Relaxed structures from a DFT study of H at the Σ5 (310)[001] symmetric tilt grain boundary in fcc Au

They can include metastable forms and reference structures, such as a clean host or a free molecule. Learned potentials proposed many of the starting structures, and made any amorphous part.

A slab (Au73), relaxed in r2SCAN with the first 13 atoms held:
73
Lattice="4.1245 6.5214 0 -4.1245 6.5214 0 0 0 36.54" pbc="T T F"
Au -1.081 7.122 14.094
Au 3.123 7.103 14.099
Au 1.027 2.547 14.554
Au 1.032 8.751 14.861
Au -1.549 4.609 15.233
Au -0.486 11.129 15.25
Au 1.041 4.746 16.232
Au -3.088 6.739 16.375
Au -0.86 2.296 16.656
Au -1.196 8.816 16.657
Au 1.034 7.236 17.334
Au -1.137 5.313 17.918
Au 3.206 5.315 17.925
Au -3.102 5.353 7.09
Au 1.022 5.358 7.059
Au -1.041 7.209 7.559
Au 3.086 7.209 7.561
Au 1.023 2.567 7.99
Au 1.022 9.095 7.974
Au -1.023 4.427 8.658
Au -1.056 10.95 8.658
Au -3.103 6.617 9.53
Au 1.024 6.63 9.513
Au -1.056 2.035 10.135
Au -1.023 8.558 10.134
Au 1.022 10.465 10.633
Au 1.023 3.976 10.713
Au -0.983 5.884 11.352
Au 3.028 5.881 11.357
Au -3.102 7.921 12.001
Au 1.022 7.843 12.135
Au -1.077 3.277 12.749
Au -0.999 9.806 12.755
Au -3.097 5.322 13.087
Au 1.017 5.252 13.453
Au 1.034 9.823 18.423
Au 1.035 3.227 18.588
Au -1.047 7.83 19.272
Au 3.115 7.832 19.272
Au -3.088 5.89 19.862
Au 1.033 5.872 19.874
Au -1.045 3.937 20.484
Au -1.012 10.462 20.486
Au 1.037 1.982 21.178
Au 1.031 8.522 21.173
Au 3.092 6.541 21.838
Au -1.025 6.54 21.851
Au 1.021 4.603 22.472
Au 1.047 11.122 22.487
Au -1.026 2.66 23.105
Au -1.032 9.176 23.108
Au -3.085 7.227 23.779
Au 1.028 7.229 23.782
Au 3.096 5.237 24.412
Au -1.03 5.266 24.482
Au 1.015 3.317 25.079
Au 1.052 9.836 25.09
Au 3.095 7.872 25.695
Au -1.029 7.839 25.79
Au -3.086 5.941 26.402
Au 1.027 5.938 26.401
Au -1.031 10.435 27.003
Au -1.029 4.204 27.158
Au 0.964 2.036 27.589
Au 1.101 8.555 27.594
Au 3.093 6.446 28.271
Au 1.267 4.423 29.141
Au 0.796 10.947 29.14
Au -1.03 8.765 29.485
Au -1.031 2.763 29.608
Au -1.03 5.742 29.762
Au -3.262 7.241 30.051
Au 1.202 7.241 30.056

A slab (Au73H), relaxed in r2SCAN with the first 13 atoms held:
74
Lattice="4.1245 6.5214 0 -4.1245 6.5214 0 0 0 36.54" pbc="T T F"
Au -1.081 7.122 14.094
Au 3.123 7.103 14.099
Au 1.027 2.547 14.554
Au 1.032 8.751 14.861
Au -1.549 4.609 15.233
Au -0.486 11.129 15.25
Au 1.041 4.746 16.232
Au -3.088 6.739 16.375
Au -0.86 2.296 16.656
Au -1.196 8.816 16.657
Au 1.034 7.236 17.334
Au -1.137 5.313 17.918
Au 3.206 5.315 17.925
Au -1.022 9.869 6.512
Au -3.123 5.253 7.002
Au 1.086 5.254 6.988
Au -1.016 7.154 7.406
Au 3.109 7.122 7.489
Au 0.935 2.514 7.981
Au 1.162 9.041 7.958
Au -1.008 4.515 8.661
Au -1.037 11.132 8.945
Au -3.02 6.591 9.477
Au 0.984 6.624 9.469
Au -1.023 2.014 10.055
Au -1.017 8.557 10.119
Au 1.075 10.421 10.669
Au 1.006 3.961 10.754
Au -0.974 5.9 11.368
Au 3.016 5.929 11.404
Au -3.106 7.909 11.979
Au 1.028 7.862 12.122
Au -1.063 3.267 12.743
Au -1.003 9.806 12.769
Au -3.093 5.322 13.091
Au 1.009 5.262 13.466
Au 1.035 9.823 18.418
Au 1.035 3.226 18.591
Au -1.047 7.833 19.269
Au 3.114 7.834 19.27
Au -3.089 5.889 19.856
Au 1.031 5.866 19.87
Au -1.052 3.931 20.482
Au -1.008 10.453 20.486
Au 1.031 1.97 21.189
Au 1.033 8.511 21.178
Au -1.028 6.535 21.829
Au 3.088 6.528 21.831
Au 1.029 4.578 22.457
Au 1.032 11.108 22.482
Au -1.037 2.635 23.114
Au -1.025 9.157 23.111
Au -3.103 7.195 23.792
Au 1.026 7.196 23.793
Au -1.03 5.249 24.419
Au 3.084 5.245 24.433
Au 1.036 3.294 25.053
Au 1.026 9.787 25.097
Au 3.059 7.843 25.748
Au -1.031 7.852 25.754
Au -3.08 5.905 26.408
Au 1.02 5.896 26.41
Au -1.093 3.969 27.003
Au -0.957 10.489 27.007
Au 0.981 1.991 27.552
Au 1.044 8.409 27.795
Au -0.92 6.436 28.462
Au 3.011 6.429 28.46
Au 1.046 4.524 28.959
Au 0.943 11.066 29.175
Au -1.105 9.124 29.475
Au -0.971 2.615 29.572
Au -3.085 7.247 29.99
H -2.132 3.696 30.303

A slab (Au74H), relaxed in r2SCAN with the first 13 atoms held:
75
Lattice="4.1245 6.5214 0 -4.1245 6.5214 0 0 0 36.54" pbc="T T F"
Au -1.081 7.122 14.094
Au 3.123 7.103 14.099
Au 1.027 2.547 14.554
Au 1.032 8.751 14.861
Au -1.549 4.609 15.233
Au -0.486 11.129 15.25
Au 1.041 4.746 16.232
Au -3.088 6.739 16.375
Au -0.86 2.296 16.656
Au -1.196 8.816 16.657
Au 1.034 7.236 17.334
Au -1.137 5.313 17.918
Au 3.206 5.315 17.925
Au -1.028 9.867 6.508
Au -3.13 5.254 7.004
Au 1.083 5.255 6.985
Au -1.021 7.153 7.406
Au 3.104 7.125 7.49
Au 0.933 2.515 7.986
Au 1.153 9.041 7.963
Au -1.012 4.512 8.656
Au -1.043 11.131 8.944
Au -3.025 6.59 9.478
Au 0.981 6.621 9.467
Au -1.028 2.014 10.057
Au -1.019 8.556 10.118
Au 1.072 10.422 10.667
Au 1.003 3.96 10.754
Au -0.976 5.9 11.368
Au 3.014 5.928 11.405
Au -3.107 7.908 11.979
Au 1.025 7.862 12.123
Au -1.064 3.269 12.742
Au -1.005 9.806 12.767
Au -3.095 5.32 13.091
Au 1.009 5.262 13.465
Au 1.035 9.824 18.422
Au 1.035 3.227 18.587
Au -1.048 7.828 19.269
Au 3.114 7.832 19.269
Au -3.088 5.888 19.858
Au 1.032 5.868 19.87
Au -1.046 3.932 20.485
Au -1.012 10.459 20.487
Au 1.037 1.976 21.175
Au 1.029 8.515 21.17
Au 3.092 6.533 21.835
Au -1.026 6.531 21.851
Au 1.019 4.592 22.469
Au 1.047 11.112 22.484
Au -1.027 2.642 23.105
Au -1.033 9.161 23.102
Au -3.095 7.205 23.777
Au 1.036 7.206 23.78
Au 3.095 5.22 24.42
Au -1.03 5.233 24.485
Au 1.024 3.303 25.075
Au 1.041 9.821 25.085
Au 3.094 7.866 25.696
Au -1.031 7.822 25.754
Au -3.055 5.917 26.392
Au 0.992 5.914 26.394
Au -1.032 10.373 27.011
Au -1.032 4.121 27.184
Au 0.949 1.996 27.599
Au 1.111 8.515 27.604
Au 3.093 6.408 28.195
Au 1.242 4.464 29.084
Au 0.819 10.985 29.085
Au -1.032 8.699 29.427
Au -1.029 5.883 29.698
Au -1.028 2.945 29.791
Au -3.36 7.265 30.13
Au 1.302 7.267 30.137
H 3.087 7.878 30.667

A slab (Au74H), relaxed in r2SCAN with the first 13 atoms held:
75
Lattice="4.1245 6.5214 0 -4.1245 6.5214 0 0 0 36.54" pbc="T T F"
Au -1.081 7.122 14.094
Au 3.123 7.103 14.099
Au 1.027 2.547 14.554
Au 1.032 8.751 14.861
Au -1.549 4.609 15.233
Au -0.486 11.129 15.25
Au 1.041 4.746 16.232
Au -3.088 6.739 16.375
Au -0.86 2.296 16.656
Au -1.196 8.816 16.657
Au 1.034 7.236 17.334
Au -1.137 5.313 17.918
Au 3.206 5.315 17.925
H -1.039 8.113 5.81
Au -1.04 9.726 6.481
Au -3.229 5.2 6.985
Au 1.165 5.205 6.962
Au -1.03 6.985 7.178
Au 3.1 7.139 7.535
Au 1.175 9.06 8.044
Au 0.893 2.542 8.076
Au -1.02 4.577 8.623
Au -1.05 11.087 8.914
Au 0.948 6.608 9.447
Au -2.99 6.59 9.451
Au -1.041 2.015 10.098
Au -1.015 8.542 10.111
Au 1.054 10.435 10.672
Au 1.01 3.96 10.759
Au -0.978 5.891 11.371
Au 3.018 5.916 11.386
Au -3.107 7.899 11.975
Au 1.029 7.846 12.124
Au -1.068 3.268 12.745
Au -1 9.797 12.773
Au -3.097 5.322 13.093
Au 1.011 5.254 13.463
Au 1.034 9.827 18.418
Au 1.037 3.23 18.587
Au -1.046 7.834 19.272
Au 3.113 7.836 19.271
Au -3.087 5.894 19.86
Au 1.031 5.875 19.874
Au -1.045 3.941 20.483
Au -1.011 10.467 20.488
Au 1.037 1.989 21.177
Au 1.031 8.528 21.172
Au 3.093 6.547 21.836
Au -1.026 6.545 21.85
Au 1.022 4.608 22.471
Au 1.045 11.127 22.484
Au -1.026 2.665 23.104
Au -1.032 9.181 23.108
Au -3.085 7.233 23.78
Au 1.028 7.234 23.782
Au 3.097 5.243 24.41
Au -1.03 5.273 24.478
Au 1.015 3.324 25.078
Au 1.053 9.843 25.089
Au 3.095 7.879 25.695
Au -1.029 7.844 25.79
Au -3.087 5.947 26.401
Au 1.028 5.944 26.4
Au -1.031 10.442 26.999
Au -1.029 4.21 27.153
Au 0.966 2.04 27.588
Au 1.1 8.557 27.593
Au 3.093 6.453 28.272
Au 1.266 4.43 29.136
Au 0.799 10.954 29.133
Au -1.028 8.773 29.481
Au -1.03 2.771 29.602
Au -1.029 5.757 29.746
Au -3.263 7.251 30.052
Au 1.205 7.25 30.059

A slab (Au74H), relaxed in r2SCAN with the first 13 atoms held:
75
Lattice="4.1245 6.5214 0 -4.1245 6.5214 0 0 0 36.54" pbc="T T F"
Au -1.081 7.122 14.094
Au 3.123 7.103 14.099
Au 1.027 2.547 14.554
Au 1.032 8.751 14.861
Au -1.549 4.609 15.233
Au -0.486 11.129 15.25
Au 1.041 4.746 16.232
Au -3.088 6.739 16.375
Au -0.86 2.296 16.656
Au -1.196 8.816 16.657
Au 1.034 7.236 17.334
Au -1.137 5.313 17.918
Au 3.206 5.315 17.925
Au -1.027 9.876 6.515
Au -3.126 5.258 7.002
Au 1.082 5.26 6.987
Au -1.02 7.159 7.408
Au 3.105 7.127 7.492
Au 0.932 2.519 7.986
Au 1.157 9.046 7.963
Au -1.011 4.518 8.66
Au -1.041 11.138 8.947
Au -3.024 6.593 9.478
Au 0.981 6.626 9.469
Au -1.026 2.017 10.059
Au -1.019 8.561 10.116
Au 1.073 10.424 10.669
Au 1.004 3.963 10.757
Au -0.977 5.903 11.368
Au 3.014 5.932 11.407
Au -3.106 7.909 11.979
Au 1.026 7.863 12.122
Au -1.064 3.27 12.744
Au -1.003 9.806 12.767
Au -3.094 5.322 13.093
Au 1.009 5.263 13.467
Au 1.032 9.823 18.421
Au 1.033 3.228 18.588
Au -1.049 7.833 19.27
Au 3.113 7.834 19.271
Au -3.089 5.893 19.857
Au 1.031 5.872 19.872
Au -1.05 3.939 20.48
Au -1.012 10.463 20.484
Au 1.033 1.983 21.179
Au 1.027 8.522 21.174
Au -1.027 6.543 21.848
Au 3.087 6.544 21.837
Au 1.019 4.6 22.467
Au 1.04 11.124 22.48
Au -1.036 2.659 23.098
Au -1.036 9.175 23.11
Au -3.087 7.226 23.781
Au 1.02 7.225 23.788
Au 3.088 5.238 24.403
Au -1.034 5.263 24.474
Au 0.999 3.319 25.07
Au 1.052 9.839 25.091
Au 3.084 7.873 25.691
Au -1.031 7.834 25.782
Au -3.106 5.946 26.397
Au 1.029 5.936 26.414
Au -1.037 10.459 26.984
Au -1.043 4.226 27.166
Au 0.974 2.006 27.564
Au 1.066 8.521 27.595
Au 3.061 6.467 28.336
Au 1.189 4.405 29.051
Au 0.832 10.974 29.059
Au -1.055 8.906 29.476
Au -1.07 2.666 29.563
Au -1.073 5.56 30.05
Au -3.195 7.245 30.039
Au 1.113 7.27 30.115
H -0.015 6.447 31.14
